First-principles data

| compound | space group | case | theory | result |
|---|---|---|---|---|
| tetragonal CuHg₂InSe₄ | I4̄2m | - | r²SCAN | shear modulus 18 GPa; Young's modulus 48 GPa |
| Ba7SrTi8O24 | I4mm | In on Ti's site | the study of a defect (r²SCAN, against HSE06's band edges, with one trapped carrier's self-interaction removed) | defect's formation energy in mid-gap, under the growth that favours it -0.15 eV |